Compound, Symmetry, Case, Functional, Remark, E_f [eV]
HfSiSe, P4/nmm, "neutral Se vacancy, 24-atom cell, from the pure elements", optB88-vdW, doubtful: it includes the strain energy of another functional's geometry, 3.9
calcite-type InBO3, "R-3c, #167", "neutral O vacancy, 40-atom supercell, elemental reference states", SevenNet-0 (machine-learned potential), -, 5.4
Cd2SSe, "P3m1, #156", "neutral S vacancy (site 1 of 2), 32-atom supercell, elemental reference states", revPBE, doubtful: it includes the strain energy of another functional's geometry, 2.7
ZrNBr, "Pmmn, #59", "neutral Br vacancy, 24-atom supercell, elemental reference states", PBE+D3(BJ), -, 4.0
SrCu2Sb2, P4/nmm, "neutral Cu-on-Sb antisite (4-fold site), 30-atom cell, from the pure elements", rSCAN, doubtful: it includes the strain energy of another functional's geometry, 0.4
Sr3CaSi8, "R32, #155", "neutral Si self-interstitial, 24-atom supercell, elemental reference states", DFT-LDA, doubtful: it includes the strain energy of another functional's geometry, 1.8
Cu6SeS5, "P3m1, #156", "neutral S vacancy (site 1 of 5), 36-atom supercell, elemental reference states", r²SCAN, -, 1.7
HfMo2, Fd-3m, "neutral Mo vacancy, 24-atom cell, Hf-rich", SevenNet-l3i5 (machine-learned potential), -, 1.7
Ga3Al2As4Sb, "Cm, #8", "neutral Sb on the Ga site (site 1 of 3), 30-atom supercell, elemental reference states", r²SCAN, doubtful: it includes the strain energy of another functional's geometry, 2.3
Li5Bi, "R32, #155", "neutral Li vacancy (next to 3 Bi and 9 Li), 24-atom cell, Bi-rich growth conditions", GGA-PBE, -, 0.1
W5S6Se4, "Cm, #8", "neutral Se self-interstitial, 30-atom supercell, elemental reference states", PBE+D3(BJ), -, 3.9
WMo3S8, Pmm2, "neutral Mo vacancy (site 3 of 3), 24-atom cell, from the pure elements", DFT-LDA, doubtful: it includes the strain energy of another functional's geometry, 7.1
MgTiO3, -, "neutral O vacancy in a sheet, 30-atom cell, from the pure elements", GGA-PBEsol, -, 5.7
In3PAs2, I-4m2, "neutral As interstitial, under -1.5% of biaxial strain in the (001) plane, 30-atom cell, from the pure elements", revPBE, doubtful: it includes the strain energy of another functional's geometry, 3.6
HfTiO4, "P2_1, #4", "neutral O self-interstitial, 24-atom supercell, elemental reference states", SevenNet-0 (machine-learned potential), -, 1.8
MgHgF4, "Cmmm, #65", "neutral Hg on the Mg site, -0.8% equibiaxial strain parallel to (100) ({110} of the underlying tetragonal lattice), 24-atom simulation cell, pure elements as reservoirs", PBE+D3(BJ), doubtful: it includes the strain energy of another functional's geometry, 6.3
Na2Cu4S3, C2/m, "neutral Na vacancy (13-fold site), 36-atom cell, from the pure elements", r²SCAN, -, 1.9
WMoTe4, P-6m2, "neutral W vacancy, 24-atom cell, from the pure elements", vdW-DF, doubtful: it includes the strain energy of another functional's geometry, 1.7
Al3N2P, "P3m1, #156", "neutral H interstitial defect, 24-atom supercell, elemental reference states", r²SCAN, doubtful: it includes the strain energy of another functional's geometry, 0.3
In2SbAs, "P-4m2, #115", "neutral As vacancy, 32-atom supercell, elemental reference states", PET-OMAD-S (machine-learned potential), -, 2.2
majindeite (Mg2Mo3O8), -, "neutral O vacancy (next to 2 Mg and 2 Mo), 26-atom supercell, elemental reference states", WC, doubtful: it includes the strain energy of another functional's geometry, 5.6
Ti2SiGe, Pmmm, "neutral Si vacancy, 32-atom cell, from the pure elements", GGA-PBE, -, 1.8
rutile-type RuO2, -, "neutral O self-interstitial, 24-atom cell, O-rich growth conditions", GGA-PBE, doubtful: it includes the strain energy of another functional's geometry, 3.5
hcp Ru, "P6_3/mmc, #194", "neutral C interstitial defect, 36-atom supercell, elemental reference states", SevenNet-l3i5 (machine-learned potential), -, 1.5
Mg6GaSb, "Pmm2, #25", "neutral Mg on the Sb site, 32-atom supercell, elemental reference states", r²SCAN, doubtful, 0.5
HfTiSe2Te2, "P3m1, #156", "neutral Ti on the Hf site, 24-atom supercell, elemental reference states", PBE+D3(BJ), -, 0.5
Sc2AlN3, P2/m, "neutral Sc vacancy (site 3 of 3), 24-atom cell, from the pure elements", GGA-PBEsol, doubtful: it includes the strain energy of another functional's geometry, 9.9
GeSi11, "P3m1, #156", "neutral Si on the Ge site, 48-atom cell, Si-rich growth conditions", MACE-MPA-0 (machine-learned potential), -, 0.0
LiAg2Al, "Fm-3m, #225", "neutral Al vacancy, 32-atom supercell, elemental reference states", GGA-PBE, -, 1.3
epsilon-HfH2, -, "neutral Hf self-interstitial, 24-atom cell, H-rich growth conditions", GGA-PBE, doubtful: it includes the strain energy of another functional's geometry, 10.7
Si3Ge5, "P-42m, #111", "neutral Si vacancy (site 1 of 2), -1% biaxial (001) strain, 32-atom supercell, Si-rich conditions", GGA-PBEsol, doubtful: it includes the strain energy of another functional's geometry, 2.8
TiAl2, "Cmcm, #63", "neutral Ti vacancy, 36-atom cell, Ti-rich growth conditions", r²SCAN, doubtful: it includes the strain energy of another functional's geometry, 2.3